With r2SCAN, we obtain for indium aluminum nitride (InAl2N3) (Amm2, #38) a volume of 11.6 Å³/atom.

Calculations on Ag4TeO4S (P2_13, #198) (P = 10 GPa) with PET-OMat-S (machine-learned potential) yield a volume of 14.9 Å³/atom.